aqueous [Ba(C2H4O7P2)(H2O)4]²⁻, distorted capped trigonal prismatic, singlet, ligand bound by 3 phosphoryl O, protonated at alcohol O; ligand, in any protonation state: 1-hydroxyethane-1,1-diphosphonate | ωB97M-V/SMD//B3LYP-D4 with no outer waters | Ba charge in Knizia's intrinsic atomic orbital scheme 1.83 e | q_IAO(1-hydroxyethane-1,1-diphosphonate) -3.75 e | mean IAO partial charge on the H₂O ligands -0.02 e | net atomic charge of the most positive H from IAO population analysis 0.425 e
the reaction CH3NH* → CH2NH* + H* on Al-terminated NiAl(100) | r2SCAN+rVV10//rev-vdW-DF2 (remark: not checked against measurements) | ΔE_r (each adsorbed species calculated separately) -0.19 eV
hexagonal BN, antisite nitrogen on the boron sublattice next to oxygen on the nitrogen site, at the measured lattice, charge 0, spin 1/2, about Cs symmetry, nucleus: B with 3 N at 1.43 to 1.44 Å, 2.43 Å from the atom with the most spin, mean of 2 alike | r2SCAN on HSE06 geometries | C_Q(¹¹B) 3.65 MHz | ∫(ρ↑ − ρ↓) dV over the atom's Voronoi cell 0.021 electrons
bixbyite-structure In2O3(111) surface hydroxylated with 3.4 bridge-bonded OH per nm², reaction O-GaCl2* + H2O → O-GaCl(OH)* + HCl (co-reactant's ligand exchange; following O-H* + GaCl3 → O-GaCl2* + HCl; the grafted Ga is bonded to one O and one OH of the surface), slab model with a 1.78 nm² lateral cell | transition-state theory on HSE06-D3(BJ)//r2SCAN+rVV10 (remark: r2SCAN+rVV10 missed its lab check on barriers; a lower path may exist; the barrier may be largely the molecule's release from another site; the products lie above the transition state) | log k (base 10, s⁻¹) referenced to the adsorbed state, T = 400 °C 4.3
reaction MoO2(acac)2* + H* → MoO2(acac)* + Hacac* on Mo(321), Hacac: acetylacetone (enol), acac: acetylacetonate | rev-vdW-DF2 (remark: this method missed its lab check; a lower path, on which other bonds change too, may exist; the barrier may be far too high, as the path may not begin at the reactant's lowest pose; only an estimate, as no saddle converged) | energy barrier measured from the isolated adsorbed reactants 2.06 eV
ordered Ga0.25Al0.75P [P-43m], carbon interstitial, ordered alloy, chemical potentials referenced to the elemental phases | HSE06 (remark: a lower state may be missing; not checked against measurements) | defect formation energy at mid-gap 4.55 eV | energetically most favorable charge state, Fermi level halfway between VBM and CBM 0.00 e | defect formation energy of the +2 charge state for E_F at the valence band edge 3.55 eV | defect formation energy of the +1 charge state for E_F at the valence band edge 3.75 eV | defect formation energy of the 0 charge state for E_F at the valence band edge 4.55 eV | defect formation energy of the -1 charge state for E_F at the valence band edge 6.26 eV
monoclinic HfO2 [P21/c], nitrogen on the oxygen site next to strontium on the hafnium site, charge +3, on the O site with 3 Hf at 2.04 to 2.14 Å, atom: O with 1 N at 1.27 Å, 2 Hf at 2.24 to 2.63 Å and 1 Sr at 2.40 Å, 1.3 Å from the defect | r2SCAN ΔSCF (remark: such values missed their lab check) | O 1s BE shift due to initial-state effects, relative to the same lattice site in the pristine bulk 4.74 eV
S-site-doped 2H-MoS2 (P63/mmc) with an atomic ratio Sb/(S + Sb) of 2.08% (7.7×10²⁰ cm⁻³), ordered uncharged dopants in a bulk layered crystal, r2SCAN+rVV10-optimized lattice of the undoped material, spin-orbit effects ignored | r2SCAN on r2SCAN+rVV10 geometries (remark: not checked against measurements) | dopant-induced VB edge shift (host-core reference) 0.076 eV | unfolded spectral weight of the valence band maximum 96 % | fraction of the valence band edge state on antimony 2.6 % | shift of the conduction band minimum on doping, referenced to the host atomic cores 0.004 eV | spectral weight retained by the conduction band edge 96 % | Sb contribution to the conduction band minimum 0.6 %
intermediate species in the vapor-phase ligand exchange of ScBr3 with SiH2Cl2 producing ScHBr2 and SiHBrCl2, on the singlet surface, new bonds made with the old ones still present | PW6B95-D3(BJ)//ωB97X-D3(BJ) (remark: not checked against measurements) | enthalpy relative to the separated reactants at 298 K 35.0 kJ mol⁻¹
amorphous mixed oxide of indium, gallium and zinc in the atomic proportions 1:2:1, O atom (bonded to 3 Ga; 2.24 Å from the defect) at interstitial H (charge -1; as a hydroxyl; nearest metals Ga at 2.5 Å, In at 2.7 Å, In at 3.0 Å, Ga at 3.1 Å and Zn at 3.1 Å) | r2SCAN (remark: not checked against measurements; a learned potential made the glass; it may ionize in a larger cell; metals trap two of the electrons, and in HSE06 such forms are almost never as stable as charge +1; without the cell's charged background, about 0.2 eV higher per unit of positive charge; with the core hole its sign may differ) | initial-state O 1s core-level binding energy shift relative to the O average in the defect-free film 0.29 eV | change in the atom's initial-state O 1s binding energy on introducing the defect 0.20 eV
amorphous In-Ga-Zn oxide (In:Ga:Zn = 2:1:3), O atom (of a hydroxyl; neighbours Ga at 1.95 Å (which has 5 O), In at 2.15 Å (6 O); H at 1.011 Å; 1.01 Å from the defect) at interstitial H (charge -1; as a hydroxyl; nearest metals Ga at 2.3 Å, In at 2.7 Å, Zn at 2.7 Å, In at 2.9 Å and In at 3.0 Å) | HSE06 on r2SCAN geometries (remark: such values missed their lab check; a learned potential made the glass; the structure isn't a minimum in HSE06; it may ionize in a larger cell; metals trap two of the electrons, and in HSE06 such forms are almost never as stable as charge +1) | NQCC C_Q for ¹⁷O 4.63 MHz | η_Q 0.69
amorphous In-Zn-O with In:Zn = 1:2, O atom (bonded to 4 Zn at 1.93 to 2.00 Å), quenched structure 3, no defects | HSE06 on r2SCAN geometries (remark: such values missed their lab check; a learned potential made the glass; the sign means little, as η is near 1) | NQCC C_Q for ¹⁷O 2.06 MHz
hexagonal GaN, silicon on the gallium site next to a missing gallium atom, charge 0, C1 symmetry, local vibrational mode: the 4th highest of 7 | r2SCAN (remark: the ground state's spin is unsure; may lie within the host's longitudinal optical band) | harmonic frequency 751 cm-1
OsAl [Pm-3m], Ti on Al's site, rich limits set by the pure elements or spontaneous vacancies, ignoring other compounds | optB86b-vdW on r2SCAN geometries (remark: not checked against measurements) | Ti impurity formation energy in the Os-rich limit, referenced to bulk Ti -1.67 eV | Ti impurity formation energy in the Al-rich limit, referenced to bulk Ti -0.93 eV
O_i near the m-HfO2(001)/a-SiO2 interface, 2.2 Å into the monoclinic HfO2 from interface 1, bonded to 2 Hf + 1 O at charge +2, bonded to 2 Hf + 1 Si at charge -2 | r2SCAN (remark: one site in one model; shallow levels aren't counted; the defect moves or rebonds away from this site; its depth differs with its charge) | thermodynamically stable charge state at E_F = E_VBM of monoclinic HfO2 2 e | most stable charge state with the Fermi level at the conduction-band minimum of monoclinic HfO2 -2 e
wurtzite ZnO, arsenic on the oxygen site, total magnetic moment 1 μB for q = +2 and 2 μB for q = +1, metastable configuration at q = +2 | r2SCAN (remark: one charge is never the lowest (negative U); one charge would lose its carrier to a band; such energies were too low in their lab check) | vertical optical emission energy, conduction band to defect, charge +2 before capture 1.10 eV | vertical optical ionization energy, hole to the valence band, initial charge state +2 0.16 eV
4H-SiC [P63mc], vanadium (V, which isn't a vacancy) on Si's site next to interstitial F, 4H polytype, charge -2, spin 1, on the hexagonal site of Si, about Cs symmetry, nucleus: Si with 4 C at 1.81 to 1.91 Å, 3.1 Å from the atom with the most spin, mean of 2 alike | r2SCAN on HSE06 geometries (remark: the isotropic part lacks core polarization) | ²⁹Si Fermi contact term -11.9 MHz | anisotropic part b of the silicon-29 hyperfine interaction (where A∥ = a + 2b) -0.65 MHz
hexagonal La2O3, bismuth on the lanthanum site, charge +1, spin 1/2, about C3v symmetry, nucleus: La with 7 O at 2.38 to 2.75 Å, 5.32 Å from the atom with the most spin, mean of 3 alike | DD-PBE0 on HSE06 geometries (remark: this charge is never the stable one; the isotropic part lacks core polarization) | isotropic HFCC for lanthanum-139 8.50 MHz | b(¹³⁹La) (A∥ = a_iso + 2b) 3.44 MHz
PtSi [Pnma], MnP-type structure, axes b < a < c, in shear on (010) along [100], other stresses relaxed | RPBE (remark: not checked against measurements; in r2SCAN the structure is unstable, or nearly so, even before it's strained; another distortion may set in much earlier; the structure may change to another form before the highest stress; earlier instabilities weren't tested; the crystal gives way abruptly) | engineering shear strain at peak shear stress 39.4 %
Ni [Fm-3m], He migration by the interstitial mechanism, path: the lowest for long-range travel | PBEsol (remark: the same calculation in RPBE missed its lab check) | pressure derivative of the migration barrier, dE_m/dP -0.2 Å^3 | minimum ∂E_m/∂ε_biax over orientations, (111) plane, tensile strain positive -7 meV/% | highest slope of migration energy vs. tensile biaxial strain in the (111) plane among hop orientations 13 meV/% | lower limit over orientations of the slope of hopping barrier versus tensile strain, uniaxial loading along [100] -1 meV/% | upper limit over orientations of the slope of hopping barrier versus tensile strain, uniaxial loading along [100] 4 meV/%
baddeleyite (ZrO2), germanium on the zirconium site next to niobium on the zirconium site, most stable geometry for each charge state | HSE06 (remark: not checked against measurements) | hydrostatic strain-induced shift in formation energy for charge state q = -1 at ΔV/V = -1.5%, with E_F at the valence band maximum 84 meV | hydrostatic strain-induced shift in formation energy for charge state q = -1 at ΔV/V = +1.5%, with E_F at the valence band maximum -70 meV | formation enthalpy change of the defect in charge state -1 with -2% equibiaxial strain in the (001) plane, Fermi energy at the valence-band edge 64 meV | formation enthalpy change of the defect in charge state -1 with +2% equibiaxial strain in the (001) plane, Fermi energy at the valence-band edge -126 meV | formation energy change ΔE_form at the VBM for defect charge -1 (uniaxial stress ∥ [100], -1% strain) 50 meV | formation energy change ΔE_form at the VBM for defect charge -1 (uniaxial stress ∥ [100], +1% strain) -53 meV
TiB2 [P6/mmm], gold on the boron site, rich limits from the elemental reference phases or the onset of spontaneous vacancy formation, neglecting secondary compound phases | RPBE on r2SCAN geometries (remark: not checked against measurements; may not be converged with the cell's size) | Au impurity formation energy in the Ti-rich limit, referenced to bulk Au 5.12 eV | Au impurity formation energy in the B-rich limit, referenced to bulk Au 6.67 eV
rearranged amorphous Si3N4 with NH2 and NH groups, one impact of a neutral 25 eV Cl atom, perpendicular impact on a slab at 0 K, lateral offsets of 1.12 Å from N lying 4.2 Å below the uppermost host atom and 0.41 Å from Si lying 5.2 Å below it, depth negative above that atom | r2SCAN molecular dynamics (remark: one trajectory, not a mean; a learned potential made the glass) | increase in potential energy at t = 524.3 fs 4.32 eV
Os [P63/mmc], Ga impurity | r2SCAN (remark: this method missed its lab check on differences between solutes) | equilibrium E_a for diffusion via vacancies, from the ground-state site 5.79 eV